DFT results

Within HISS, an O vacancy with added NH near the interface of amorphous HfO2 on amorphous In2O3 (5.4 Å into the amorphous HfO2 from interface 1) (remark: one site in one model; a metastable level in HSE06; the passivant doesn't stay bonded at the defect; includes a wider rearrangement of the stack; the same calculation in HSE06 missed its lab check) is found to have a trap energy E_T − E_V for the +4/+3 transition, with respect to the a-In2O3 valence band of 1.83 eV.
Within r²SCAN, O interstitial in amorphous Ga-Zn-O (Ga:Zn = 1:5) (at a site where it rests at charge 0 as a peroxide ion, with O bonded to Zn at 2.01 Å, Zn at 2.05 Å, Zn at 2.08 Å, and O bonded to Zn at 2.00 Å, Zn at 2.14 Å, Fermi level at the conduction band minimum, against ½O2) (remark: a learned potential made the glass; not checked against measurements, and a related check on crystals missed; one site in one model) is found to have a defect formation energy, q = 0 of 0.51 eV.